Calculations on Bi₃Pt₂ (space group R-3c, No. 167) with r²SCAN+rVV10 (remark: metallic, and in good metals electrons carry most of the heat) yield a bulk over shear modulus of 4.57, a longitudinal sound speed of 2.97 km/s, a transverse sound speed of 1.22 km/s, a mean sound speed of 1.39 km/s, a Debye temperature of 140 K and a minimum lattice thermal conductivity of 0.35 W/(m K).
With r²SCAN+rVV10, we obtain for PdCsCl₃ (space group Ibam, No. 72) a bulk over shear modulus of 2.45, a longitudinal sound speed of 2.62 km/s, a transverse sound speed of 1.35 km/s, a mean sound speed of 1.51 km/s, a Debye temperature of 145 K and a minimum lattice thermal conductivity of 0.31 W/(m K).
Calculations on ZnCuTe₂ (space group R3m, No. 160) with r²SCAN+rVV10 (remark: metallic, and in good metals electrons carry most of the heat) yield a bulk over shear modulus of 3.44, a longitudinal sound speed of 3.63 km/s, a transverse sound speed of 1.66 km/s, a mean sound speed of 1.87 km/s, a Debye temperature of 188 K and a minimum lattice thermal conductivity of 0.44 W/(m K).
Calculations on GaMg₂CuSe₄ (space group I-42m, No. 121) with DFT (r2SCAN) yield a bulk over shear modulus of 2.60, a longitudinal sound speed of 4.50 km/s, a transverse sound speed of 2.27 km/s, a mean sound speed of 2.54 km/s, a Debye temperature of 262 K and a minimum lattice thermal conductivity of 0.60 W/(m K).